Calculated properties

[r²SCAN] Ca1 Mg1 N3 Pu1 (space group P2_1/m, no. 11): bare plasma frequency ω_pl = 1.54 eV, Fermi-surface rms average of v_F = 2.60 ×10⁵ m/s, resistivity–mean free path product (ρλ) = 59.3 ×10⁻¹⁶ Ω m², minimum plasma frequency = 0.31 eV, Drude plasma energy (maximum over directions) = 2.57 eV, ρλ along the most favorable axis = 22.1 ×10⁻¹⁶ Ω m²
[r²SCAN+rVV10 shifted to the HSE06 gap] Ba2 Pb1 Te3 (space group Immm, no. 71): static index of refraction (electronic only) = 2.82, high-frequency relative permittivity = 7.95, optical constant n at 589 nm = 3.55, zero-frequency electronic birefringence Δn(0) = 0.219, birefringence value (Δn) at λ = 589 nm = 1.193, direct absorption onset at α = 1 μm⁻¹ = 2.21 eV
[r²SCAN] Ca2RhCu (space group P21/m): imaginary part of the interband dielectric function at 0.5 eV = 54, imaginary part of the interband dielectric function at 0.75 eV = 32, imaginary part of the interband dielectric function at 1 eV = 26, imaginary part of the interband dielectric function at 1.25 eV = 22, imaginary part of the interband dielectric function at 1.5 eV = 18, imaginary part of the interband dielectric function at 2 eV = 13
[r²SCAN] In1 Ir4 Sn3 Sr2 (space group P-4m2, no. 115): shortest Ir–Sn bond length = 2.64 Å, shortest Ir–In bond length = 2.69 Å, shortest Sr–Sn bond length = 3.43 Å
[HSE] Fe2 O14 P4 Pb1 (space group P-1, no. 2): calculated lowest direct bandgap = 3.80 eV, calculated band gap in the presence of spin-orbit coupling = 3.71 eV
[r²SCAN] Ba3 O6 Ta1 (space group C2/m, no. 12): magnetization M = 0.10 Bohr magnetons per atom
[r²SCAN] PtAu2Ga2Sn2 (space group C2/m): Pt-5d N(E_F) per eV per Pt atom = 0.21, Au-5d N(E_F) per eV per Au atom = 0.096, Ga-4s N(E_F) per eV per Ga atom = 0.073, Ga-4p N(E_F) per eV per Ga atom = 0.39, Sn-5s N(E_F) per eV per Sn atom = 0.099, Sn-5p N(E_F) per eV per Sn atom = 0.39
[r²SCAN] CaNi2RuGa4 (space group R-3m): E_f = -0.41 eV/atom
[r²SCAN] Co1 Ru1 Sc1 Si1 (space group F-43m, no. 216): G = 111 GPa, Young's modulus = 283 GPa, Poisson coefficient = 0.27, mass per unit volume = 7.37 g/cm³, bulk modulus under hydrostatic loading = 205 GPa, universal anisotropy index (5G_V/G_R + K_V/K_R − 6) = 0.11
[r²SCAN] Cs3 K1 O8 Te2 (space group P-3m1, no. 164): Cs 5p electron count per atom (filled states) = 5.9, VBM-referenced center of mass of the occupied Cs 5p partial DOS = -5.66 eV, K 3p electron count per atom (filled states) = 6.0, VBM-referenced center of mass of the occupied K 3p partial DOS = -10.70 eV, Te 5s electron count per atom (filled states) = 0.7, VBM-referenced center of mass of the occupied Te 5s partial DOS = -7.49 eV
[r²SCAN] Li2CaNpSe4 (space group P2/m): ΔE to next VB (same spin) = 0.00 eV
[r²SCAN] Au2AgAl (space group P4/mmm): Au 5d electron count per atom (filled states) = 9.7, occupied Au 5d band center relative to the Fermi level = -5.40 eV, Ag 4d electron count per atom (filled states) = 9.9, occupied Ag 4d band center relative to the Fermi level = -4.63 eV, Al 3p electron count per atom (filled states) = 2.5, occupied Al 3p band center relative to the Fermi level = -5.06 eV